Al(N(CH3)2)F adsorbed on Al-terminated D023-ZrAl3(110) was studied in rev-vdW-DF2, where its minimum bond length from adsorbed-species aluminum to surface zirconium equals 2.77 Å, its shortest Al_ads–Al_surf distance equals 2.81 Å, its minimum bond length from adsorbed-species nitrogen to surface aluminum equals 2.01 Å, its length of the Al–N bond in the adsorbed state equals 1.96 Å, its length of the C–N bond in the adsorbed state equals 1.48 Å and its length of the Al–F bond in the adsorbed state equals 1.69 Å.